Simulation summary

| Formula | Symmetry | Case | Method | Remark | ⟨vF⟩ [10⁵ m/s] |
|---|---|---|---|---|---|
| Cl1 Cu1 Sb1 Sc1 | R3m, No. 160 | - | r²SCAN+D3(BJ)-ATM | - | 6.784 |
| L11 NiCu | R3̄m, No. 166 | at 4.5 GPa | DFT-PBEsol | - | 3.561 |
| Cu1 Sb2 Si1 | P4/mmm, No. 123 | - | DFT-PBE | doubtful | 10.26 |
| rocksalt LaTe | Fm3̄m, No. 225 | - | DFT-PBE | doubtful | 6.054 |